Simulation summary

Task: estimate the RPBE-D3//r2SCAN+rVV10 result for O3 on non-crystalline SiO2 with 2.1 O–SiMe3 and 2.1 OH per nm² (adsorbed as the whole molecule, 0.69 per square nanometre) (remark: not checked against measurements; one small patch, and a learned potential made the glass; the surface is metastable, as it has a lower form; at best metastable, as a reacted form is lower in r2SCAN+rVV10).
Answer: Ead (negative values indicate attraction to the surface) -0.14 eV

Task: estimate the rev-vdW-DF2//r2SCAN+rVV10 result for aniline adsorbed on Si(100)-(2×1), with one OH and one H on each dimer, and every OH on the same side of the row (adsorbed as the whole molecule, 0.85 per square nanometre) (remark: not checked against measurements).
Answer: Ead (negative values indicate attraction to the surface) -0.76 eV

Q: What does RPBE-D3//r2SCAN+rVV10 give for Hf(NEtMe)4 adsorbed on bare monoclinic HfO2(-111) (adsorbed as the whole molecule, 0.76 per square nanometre) (remark: not checked against measurements)?
A: The Ead (negative values indicate attraction to the surface) is -3.00 eV.

Task: estimate the RPA@PBEsol//r2SCAN+rVV10 result for RuO4 on an a-Al2O3 surface with an OH density of 7.2 nm⁻² (adsorbed as the whole molecule, 0.90 per square nanometre) (remark: not checked against measurements; one small patch, and a learned potential made the glass; the surface is metastable, as it has a lower form).
Answer: Ead (negative values indicate attraction to the surface) -0.54 eV